DFT results

According to r²SCAN+rVV10, the Hf₃Si₂(100)/LaVO₄(001) interface has a shortest nearest-neighbour distance across the interface of 2.08 angstrom and an interface dipole of -0.61 eV.
According to r²SCAN+rVV10, Pm-3m Ni3Si(110) on Pnma Cd2GeAs4(001) has a shortest nearest-neighbour distance across the interface of 2.33 angstrom and an interface dipole of -0.47 eV.
At the r²SCAN+rVV10 level, the ZrW₂(100)/InI(010) interface shows a shortest nearest-neighbour distance across the interface of 2.82 angstrom and an interface dipole of 0.48 eV.
According to r²SCAN+rVV10, the Ti₂O₃(011̄2)/AlN(112̄0) interface has a shortest nearest-neighbour distance across the interface of 1.80 angstrom and an interface dipole of -0.43 eV.
At the r²SCAN+rVV10 level, the Pt₃Ge(101)/BaSnO₃(100) interface shows a shortest nearest-neighbour distance across the interface of 1.87 angstrom and an interface dipole of 0.82 eV.
At the r²SCAN+rVV10 level, the Bi(011̄2)/rhombohedral Ga₂O₃(0001) interface shows a shortest nearest-neighbour distance across the interface of 2.78 angstrom and an interface dipole of -0.82 eV.
At the r²SCAN+rVV10 level, the TiAl(101)/AlGa₃N₄(010) [wurtzite (11-20)] interface shows a shortest nearest-neighbour distance across the interface of 1.96 angstrom and an interface dipole of -0.01 eV.
At the r²SCAN+rVV10 level, Cmmm Ta5B6(010) on C2/c LuNbO4(010) shows a shortest nearest-neighbour distance across the interface of 2.04 angstrom.
According to r²SCAN+rVV10, Fm-3m Co2FeAl(111) on P63/mmc MoSe2(0001) has a shortest nearest-neighbour distance across the interface of 2.37 angstrom and an interface dipole of -0.47 eV.
According to r²SCAN+rVV10, the Bi₄Se₃(0001)/rhombohedral MoS₂(0001) interface has a shortest nearest-neighbour distance across the interface of 3.44 angstrom and an interface dipole of -0.35 eV.
At the r²SCAN+rVV10 level, the TaSb₂(201̄)/tetragonal HfO₂(001) interface shows a shortest nearest-neighbour distance across the interface of 2.20 angstrom and an interface dipole of 0.40 eV.
According to r²SCAN+rVV10, the TaSb₂(001)/AlInAs₂(100) [zincblende (110)] interface has a shortest nearest-neighbour distance across the interface of 2.49 angstrom and an interface dipole of -0.93 eV.
At the r²SCAN+rVV10 level, the Nb₂Se₃(101̄)/Bi₂S₃(100) interface shows a shortest nearest-neighbour distance across the interface of 2.87 angstrom and an interface dipole of 0.24 eV.
At the r²SCAN+rVV10 level, the NbRh₃(100)/MgIn₂S₄(100) interface shows a shortest nearest-neighbour distance across the interface of 2.31 angstrom and an interface dipole of -0.87 eV.
According to r²SCAN+rVV10, the Zr₅Si₃(101̄0)/MgSe(100) interface has a shortest nearest-neighbour distance across the interface of 2.87 angstrom and an interface dipole of 0.61 eV.
At the r²SCAN+rVV10 level, the Cr₃C₂(100)/Pb₂ZrTiO₆(110) [perovskite (100)] interface shows a shortest nearest-neighbour distance across the interface of 1.93 angstrom and an interface dipole of 0.87 eV.
At the r²SCAN+rVV10 level, the CuAl₂(110)/Pb₂OClF(010) interface shows a shortest nearest-neighbour distance across the interface of 2.26 angstrom and an interface dipole of 0.02 eV.
At the r²SCAN+rVV10 level, the Y₄C₅(010)/Mg₂Sn(110) interface shows a shortest nearest-neighbour distance across the interface of 2.23 angstrom and an interface dipole of -0.66 eV.
At the r²SCAN+rVV10 level, the TiGe₂(010)/Si₂CN₄(100) interface shows a shortest nearest-neighbour distance across the interface of 2.01 angstrom and an interface dipole of 0.05 eV.
At the r²SCAN+rVV10 level, the Fe₄N(110)/GeSe(001) interface shows a shortest nearest-neighbour distance across the interface of 2.40 angstrom and an interface dipole of -0.36 eV.
According to r²SCAN+rVV10, the Ti₃AlC₂(0001)/LaYO₃(110) interface has a shortest nearest-neighbour distance across the interface of 2.07 angstrom and an interface dipole of 4.16 eV.
At the r²SCAN+rVV10 level, the ScAs(100)/LaSeF(101̄0) interface shows a shortest nearest-neighbour distance across the interface of 1.98 angstrom and an interface dipole of 0.63 eV.
According to r²SCAN+rVV10, P42/mnm IrO2(101) on P42/mnm TiO2(101) has a shortest nearest-neighbour distance across the interface of 1.97 angstrom and an interface dipole of -0.31 eV.
At the r²SCAN+rVV10 level, the PrPt₂(110)/B₆As(101̄1) interface shows a shortest nearest-neighbour distance across the interface of 2.13 angstrom and an interface dipole of -2.73 eV.
According to r²SCAN+rVV10, P-6m2 WN(10-12) on I-4 ZnAl2Se4(100) has a shortest nearest-neighbour distance across the interface of 2.53 angstrom and an interface dipole of -1.40 eV.
At the r²SCAN+rVV10 level, the VB(010)/cubic CdSe(110) interface shows a shortest nearest-neighbour distance across the interface of 2.53 angstrom and an interface dipole of -0.46 eV.
According to r²SCAN+rVV10, the SrSn(010)/YNiBi(110) interface has a shortest nearest-neighbour distance across the interface of 2.99 angstrom and an interface dipole of -1.54 eV.
According to r²SCAN+rVV10, the Pt₂Te₃(0001)/SrSi₆N₈(010) interface has a shortest nearest-neighbour distance across the interface of 2.46 angstrom and an interface dipole of -0.36 eV.
According to r²SCAN+rVV10, Cmcm HfSi2(010) on Im-3 IrSb3(110) has a shortest nearest-neighbour distance across the interface of 2.34 angstrom.
At the r²SCAN+rVV10 level, Fm-3m Ir(111) on Imma MgB7(011) shows a shortest nearest-neighbour distance across the interface of 2.04 angstrom and an interface dipole of 0.62 eV.
At the r²SCAN+rVV10 level, the NiSi(111)/Xe(100) interface shows a shortest nearest-neighbour distance across the interface of 2.78 angstrom and an interface dipole of 0.60 eV.
At the r²SCAN+rVV10 level, the NbPd₃(112)/ferroelectric orthorhombic HfO₂(210) interface shows a shortest nearest-neighbour distance across the interface of 1.94 angstrom and an interface dipole of 0.90 eV.